Calculated properties

[DFT-PBEsol] Ni3La2Si2, (001) thin film, roughly 12 angstroms thick, using the ordered phase's crystallographic axes, outermost nickel atoms replaced by copper: work function = 3.8 eV
[DFT-PBEsol] (10-10)-oriented Zn6Au3Ca2 surface (space group #189), d_slab = 13.2 Å: work function = 3.9 eV